Calculated properties

1. CoNiCl6 [R3m]: BEEF-vdW (remark: doubtful: it includes the strain energy of another functional's geometry) energy difference ΔE with respect to the P3̄1m ordered configuration 0.876 meV per atom